{"compound": "tetragonal ordered Zr0.5Hf0.5O2", "space_group": "No. 88", "system": "same cell size and shape as ZrGeO4", "method": "SCAN", "average electron effective mass [mₑ]": 1.06}
{"compound": "rutile magnesium difluoride", "system": "-2% strain applied along the [001] axis", "method": "PBEsol+D3", "average electron effective mass [mₑ]": 0.52}